Simulation summary

Within r2SCAN molecular dynamics, a recoiling Se atom in WSe2 (2H polytype, bonded to 3 W, 150-atom cell at 0 K, at r2SCAN+rVV10's lattice, kicked along [0.7 0.3 -1 0.48], 31° from pointing at a bonded neighbour, on a line that passes 0.9 Å from the Se atom 4.6 Å ahead) (remark: not checked against measurements; from the kinematics of one head-on collision with a free atom) is found to have a threshold H ion energy for any lasting displacement damage of 1300 eV, a threshold He ion energy for any lasting displacement damage of 351 eV, a threshold B ion energy for any lasting displacement damage of 152 eV, a threshold F ion energy for any lasting displacement damage of 103 eV, a threshold Ar ion energy for any lasting displacement damage of 72.3 eV and a threshold As ion energy for any lasting displacement damage of 64.5 eV.